Calculated properties

crystal	space group	functional	ε_2 at 0.5 eV excluding the intraband (Drude) term	ε_2 at 0.75 eV excluding the intraband (Drude) term	ε_2 at 1 eV excluding the intraband (Drude) term	ε_2 at 1.25 eV excluding the intraband (Drude) term	ε_2 at 1.5 eV excluding the intraband (Drude) term	ε_2 at 2 eV excluding the intraband (Drude) term
YRu₂RhC	P4/mmm	DFT-r2SCAN	18	22	24	21	19	20
Fe₅Ni₂Pt	I4/mmm	DFT-r2SCAN	61	26	23	26	24	24